Computed values

DFT (r2SCAN) gives Au2Zn5 (C2/c) a principal component of the electric field gradient at the gold site of -9.19 ×10²¹ V/m², an EFG asymmetry parameter η at the Au site of 0.66, an unsigned quadrupole coupling constant (QCC) of Au of 122 MHz and a highest zero-field quadrupole resonance frequency of the Au nuclei of 65.0 MHz. DFT (r2SCAN) gives Cu₈Au₂Si (C2/m) a principal component of the electric field gradient at the gold site of 2.93 ×10²¹ V/m², an EFG asymmetry parameter η at the Au site of 0.99, an unsigned quadrupole coupling constant (QCC) of Au of 38.8 MHz and a highest zero-field quadrupole resonance frequency of the Au nuclei of 22.3 MHz. DFT (r2SCAN) predicts that Cr3PtB3 (Cmcm) has a principal component of the electric field gradient at the platinum site of 16.6 ×10²¹ V/m² and an EFG asymmetry parameter η at the Pt site of 0.90. DFT (r2SCAN) gives CaPtAuAl₂ (P4/nmm) a principal component of the electric field gradient at the gold site of 5.59 ×10²¹ V/m², an EFG asymmetry parameter η at the Au site of 0.00, an unsigned quadrupole coupling constant (QCC) of Au of 73.9 MHz and a highest zero-field quadrupole resonance frequency of the Au nuclei of 37.0 MHz.